According to PBE0-D3(BJ)//ωB97X-D3(BJ), the ionizing electron–ScI₂(OH) collision in the gas phase that yields the ScI₂ cation, a neutral OH fragment and 2 free electrons (remark: not checked against measurements) has a 0 K thermochemical threshold energy of 12.28 eV. According to ωB97M-V//ωB97X-D3(BJ), the reaction SnF₄(OH₂)(g) + e⁻ → SnF₃(OH₂)(g) + F⁻(g) (remark: not checked against measurements) has a 0 K thermochemical threshold energy of 1.35 eV. According to r2SCAN-D4//ωB97X-D3(BJ), the ionizing electron–W(CO)₄(PH₃) collision in the gas phase that yields the W(CO)₃(PH₃) cation, a neutral CO fragment and 2 free electrons (remark: not checked against measurements) has a 0 K thermochemical threshold energy of 9.81 eV. At the ωB97M-V//ωB97X-D3(BJ) level, the gas-phase DI channel e⁻ + ScCl₂ → 2e⁻ + ScCl⁺ + Cl (remark: not checked against measurements) shows a 0 K thermochemical threshold energy of 11.44 eV. According to B2GP-PLYP-D3(BJ)//ωB97X-D3(BJ), the gas-phase dissociative ionization e⁻ + Ni(MeCp)H → Ni(MeCp) + H⁺ + 2 e⁻ (remark: not checked against measurements) has a 0 K thermochemical threshold energy of 15.83 eV. According to r2SCAN-D4//ωB97X-D3(BJ), the electron-induced loss of a singly charged chlorine cation from gas-phase GaF₂Cl leaving neutral GaF₂ and 2 free electrons (remark: not checked against measurements) has a 0 K thermochemical threshold energy of 17.09 eV. At the r2SCAN-D4//ωB97X-D3(BJ) level, the gas-phase dissociative ionization e⁻ + B(OiPr)2 → B(OiPr) + OiPr⁺ (rearranged) + 2 e⁻ (remark: not checked against measurements) shows a 0 K thermochemical threshold energy of 9.53 eV. At the PBE0-D3(BJ)//ωB97X-D3(BJ) level, the gas-phase ion-pair formation e⁻ + P(iPr)Cl2 → PCl2⁻ + iPr⁺ + e⁻ (remark: not checked against measurements) shows a 0 K thermochemical threshold energy of 8.56 eV. At the ωB97M-V//ωB97X-D3(BJ) level, dissociative electron capture by gaseous AlH(OH)₂ to form the AlH(OH)⁻ anion and neutral OH (remark: not checked against measurements) shows a 0 K thermochemical threshold energy of 4.46 eV. At the CCSD(T)//ωB97X-D3(BJ) level, the dissociative attachment of a free electron to AlFCl (gas phase, products AlCl⁻ and F) (remark: not checked against measurements) shows a 0 K thermochemical threshold energy of 4.49 eV. According to CCSD(T)//ωB97X-D3(BJ), the gas-phase dissociative electron attachment e⁻ + NbMe2 → NbMe + CH3⁻ (remark: not checked against measurements) has a 0 K thermochemical threshold energy of 2.78 eV. According to ωB97M-V//ωB97X-D3(BJ), the gas-phase dissociative ionization e⁻ + SnMe2Br2 → SnMeBr2⁺ + CH3 + 2 e⁻ (remark: not checked against measurements) has a 0 K thermochemical threshold energy of 10.44 eV. At the r2SCAN-D4//ωB97X-D3(BJ) level, the gas-phase dissociative ionization e⁻ + Al(CH2SiMe3)Cl2 → Al(CH2SiMe3)Cl + Cl⁺ + 2 e⁻ (remark: not checked against measurements) shows a 0 K thermochemical threshold energy of 18.06 eV. At the PBE0-D3(BJ)//ωB97X-D3(BJ) level, the gas-phase ion-pair formation e⁻ + CoCp(OH2) → CoCp⁻ + H2O⁺ + e⁻ (remark: not checked against measurements; a structure keeps a stray imaginary mode) shows a 0 K thermochemical threshold energy of 12.41 eV. At the ωB97M-V//ωB97X-D3(BJ) level, the polar dissociation of an isolated BClBr₂ molecule to BBr₂⁺ and Cl⁻ by electron impact (remark: not checked against measurements) shows a 0 K thermochemical threshold energy of 8.55 eV. At the CCSD(T)//ωB97X-D3(BJ) level, the gas-phase ion-pair formation e⁻ + Si(vinyl)3 → Si(vinyl)2⁺ + C2H3⁻ + e⁻ (remark: not checked against measurements) shows a 0 K thermochemical threshold energy of 10.06 eV. At the r2SCAN-D4//ωB97X-D3(BJ) level, the gas-phase dissociative electron attachment e⁻ + IrO(OH)2 → IrO(OH) + OH⁻ (remark: not checked against measurements) shows a 0 K thermochemical threshold energy of 1.62 eV. According to B2GP-PLYP-D3(BJ)//ωB97X-D3(BJ), the gas-phase dissociative ionization e⁻ + InMe2(SiCl3) → InMe2⁺ + SiCl3 + 2 e⁻ (remark: not checked against measurements) has a 0 K thermochemical threshold energy of 8.63 eV. According to PBE0-D3(BJ)//ωB97X-D3(BJ), the gas-phase dissociative ionization e⁻ + SiCl2(NHtBu) → SiCl(NHtBu)⁺ + Cl + 2 e⁻ (remark: not checked against measurements) has a 0 K thermochemical threshold energy of 11.11 eV. According to B2GP-PLYP-D3(BJ)//ωB97X-D3(BJ), the gas-phase dissociative ionization e⁻ + RhH(CO)3 → RhH(CO)2⁺ + CO + 2 e⁻ (remark: not checked against measurements) has a 0 K thermochemical threshold energy of 9.83 eV. At the B2GP-PLYP-D3(BJ)//ωB97X-D3(BJ) level, the gas-phase ion-pair formation e⁻ + H2S2 → SH⁺ + SH⁻ + e⁻ (parent molecule: disulfane) (remark: not checked against measurements) shows a 0 K thermochemical threshold energy of 10.67 eV. According to r2SCAN-D4//ωB97X-D3(BJ), the gas-phase dissociative ionization e⁻ + SiH(NHtBu)2 → SiH(NHtBu) + NHtBu⁺ (rearranged) + 2 e⁻ (remark: not checked against measurements) has a 0 K thermochemical threshold energy of 7.57 eV. At the ωB97M-V//ωB97X-D3(BJ) level, the gas-phase dissociative ionization e⁻ + phenol → C6H5O⁺ (SMILES Oc1[c]cccc1) + H + 2 e⁻ shows a 0 K thermochemical threshold energy of 13.24 eV. At the r2SCAN-D4//ωB97X-D3(BJ) level, the reaction SiCl(OSiH₃)(g) + e⁻ → SiCl(g) + SiH₃O⁻(g) (remark: not checked against measurements) shows a 0 K thermochemical threshold energy of 2.15 eV. According to B2GP-PLYP-D3(BJ)//ωB97X-D3(BJ), the gas-phase dissociative ionization e⁻ + CH2SiMe3 → CH3Si(CH)(CH3)2 + H⁺ + 2 e⁻ (parent molecule: trimethylsilylmethyl radical) (remark: not checked against measurements) has a 0 K thermochemical threshold energy of 17.91 eV. According to r2SCAN-D4//ωB97X-D3(BJ), the dissociative attachment of a free electron to SeO₃ (gas phase, products SeO₂⁻ and O) (remark: not checked against measurements) has a 0 K thermochemical threshold energy of 0.30 eV. At the PBE0-D3(BJ)//ωB97X-D3(BJ) level, the gas-phase dissociative electron attachment e⁻ + 4-CF3C6H4NH2 → C7H6F2N⁻ (SMILES Nc1ccc([C](F)F)cc1) + F (parent molecule: 4-(trifluoromethyl)aniline) (remark: not checked against measurements) shows a 0 K thermochemical threshold energy of 4.31 eV. According to PBE0-D3(BJ)//ωB97X-D3(BJ), the dissociative attachment of a free electron to MoSF₄ (gas phase, products MoSF₃⁻ and F) (remark: not checked against measurements) has a 0 K thermochemical threshold energy of 1.72 eV. At the PBE0-D3(BJ)//ωB97X-D3(BJ) level, the gas-phase dissociative ionization e⁻ + GeMe3(OPh) → GeMe3⁺ + OPh + 2 e⁻ (remark: not checked against measurements) shows a 0 K thermochemical threshold energy of 9.48 eV. According to B2GP-PLYP-D3(BJ)//ωB97X-D3(BJ), the gas-phase dissociative electron attachment e⁻ + PbF3 → PbF2⁻ + F (remark: not checked against measurements) has a 0 K thermochemical threshold energy of 0.03 eV. According to CCSD(T)//ωB97X-D3(BJ), the gas-phase dissociative electron attachment e⁻ + SnHCl → SnCl⁻ + H (remark: not checked against measurements) has a 0 K thermochemical threshold energy of 1.15 eV. According to CCSD(T)//ωB97X-D3(BJ), the gas-phase dissociative electron attachment e⁻ + HfCp → Hf + Cp⁻ (remark: not checked against measurements; spin-contaminated; an atom's spin-orbit lowering may be too small) has a 0 K thermochemical threshold energy of 2.56 eV.